Formula; Functional; Interface energy E_int [J m-2]
TaGe2 on GaN(000-1); r2SCAN; 1.89
β-Ga2O3(001)–TaMoN interface; r2SCAN; -1.76